Computed values

Compound; System; Functional; Remark; IR intensity per cell with the field normal to the surface [km/mol]
Q³ α-cristobalite SiO₂(101) surface (4.9 SiOH nm⁻²); "band of the Si-O stretch of OH bonded to Si (mixed with the motion of the slab's own bonds; bend of OH bonded to Hf and Si; 5 modes per cell) at the reacting site after the step O-H* + Hf(OMe)4 → O-Hf(OMe)3* + MeOH, 1.6 nm² cell"; r2SCAN+rVV10; "not checked against measurements; the product may have lower forms"; 180